{"formula": "Pt₄Se₅S₃", "case": "atomically thin sheet", "xc": "optB88-vdW", "remark": "doubtful", "electron affinity [eV]": 4.60}
{"formula": "MgSiO3", "sg": "C2/m", "case": "(001) surface, 16.7 Å film", "xc": "GGA-PBE", "electron affinity [eV]": 3.37}
{"formula": "LiScO₂ (lithium scandate)", "sg": "P4₁2₁2", "case": "(001) face, 6.6 Å thick film", "xc": "GGA-PBEsol", "electron affinity [eV]": 1.62}
{"formula": "hexagonal lanthanum oxysulfide (101̄1)", "sg": "P3̄m1", "case": "9.3 Å thick film", "xc": "PBEsol+D3(BJ)", "electron affinity [eV]": 2.02}
{"formula": "r-BN", "sg": "R3m", "case": "sheet, 2 layers", "lab value": "BN (cubic, F-43m): electron affinity -0.3 eV", "xc": "rev-vdW-DF2", "remark": "doubtful", "electron affinity [eV]": 1.65}
{"formula": "GeSe (germanium monoselenide)", "case": "C at the Ge position in a sheet, in-plane biaxial strain ε = +0.75%, substitution fraction 1/16", "xc": "DFT-LDA", "electron affinity [eV]": 4.41}
{"formula": "Al₂NP (112̄0)", "sg": "R3m", "case": "5.2 Å thick film", "xc": "GGA-PBEsol", "electron affinity [eV]": 4.44}
{"formula": "Mg₂PBr (112̄0)", "sg": "R3m", "case": "12.7 Å thick film", "xc": "PBE0@PBE", "electron affinity [eV]": 3.57}